Simulation summary

compound, system, method, remark, parent-crystal ΔE vs. bulk monoclinic (P21/c) [meV per cation]
free-standing (010) slab of polar orthorhombic (Pca21) Hf0.5Zr0.5O2 with 6 cation layers, "polar c axis, alternating Hf and Zr planes, 1×2 supercell, clean surfaces", one-shot HSE06 on r2SCAN+rVV10 orbitals and geometries, not checked against measurements, 66.1
a free-standing (011) film of 8 cation layers cut from polar orthorhombic (Pca21) HfO2, "polar axis c, with 2 × (OH⁻ added on the positive face and H⁺ added on the negative face) per 37 Å² cell", PBEsol on r2SCAN+rVV10 geometries, not checked against measurements, 60.0
"freestanding ZrO2 membrane with (110) faces and 8 cation layers, derived from the tetragonal P42/nmc polymorph", "hkl in the 3.6 × 3.6 × 5.2 Å cell setting, O → 2 F substitution at a coverage of 2 per 26 Å² on each surface", r2SCAN on r2SCAN+rVV10 geometries, not checked against measurements, 79.8